| formula | space group | theory | bulk modulus [GPa] |
|---|---|---|---|
| Dy4Ni4BiSb3 | P-43m | PET-OMat-S (machine-learned potential) | 90 |
| K<sub>2</sub>NaIBr<sub>2</sub> | Immm | PET-OMat-S (machine-learned potential) | 13 |
| TaPt | Pmma | PET-OMat-S (machine-learned potential) | 233 |
| Mg2AgAlTe4 | I-42m | DFT-PBEsol | 42 |
| NaInSTe | Cc | DFT-PBEsol | 23 |
| Ga4TeS3H4 | P1 | HSE06+D3(BJ) | 18 |
| GaAsSiSe | P3m1 | SevenNet-l3i5+D3(BJ) (machine-learned potential) | 39 |
| Mg<sub>2</sub>In | Immm | PET-OMat-S (machine-learned potential) | 39 |
| SrMgGa2Al | I-4m2 | PET-OMAD-S (machine-learned potential) | 48 |
| CaOBr | C2/m | DFT-PBEsol | 14 |
| Sc<sub>2</sub>InYN<sub>4</sub> | Cmmm | DFT-PBEsol | 191 |
| Ca<sub>2</sub>MgO<sub>3</sub> | P-3m1 | MACE-MPA-0 (machine-learned potential) | 115 |